Simulation summary

At the DFT (r2SCAN) level, NiPt in No. 187 shows a Ni 3d orbital occupancy per atom of 8.8, a barycentre of the filled part of the Ni 3d band referenced to the Fermi energy of -2.00 eV, a Pt 5d orbital occupancy per atom of 9.0 and a barycentre of the filled part of the Pt 5d band referenced to the Fermi energy of -3.95 eV.